Within BLYP, PbSiSn2 (space group P-4m2, no. 115) is found to have a ΔH_f of 0.17 eV atom⁻¹. HgPb2S3 (space group P-3m1, no. 164) was studied in LDA, where its ΔH_f equals -0.55 eV atom⁻¹. CNa6Se (space group Pmmm, no. 47) was studied in PBE+D3 (remark: doubtful: it includes the strain energy of another functional's geometry), where its ΔH_f equals 0.13 eV atom⁻¹. Within PET-OMAD-S (machine-learned potential), Al5As6In (space group P31m, no. 157) is found to have a ΔH_f of -0.39 eV atom⁻¹.